Computed values

r2SCAN meta-GGA predicts that an O atom (bonded to 3 In and 1 Ga at 1.87 to 2.33 Å) in InGaZnO4 (amorphous, quench rate = 270 K/ps) (defect-free, quenched sample 3) (remark: such values missed their lab check; a learned potential made the glass) has a quadrupole coupling C_Q of ¹⁷O of 2.68 MHz and a field-gradient asymmetry η of 0.77.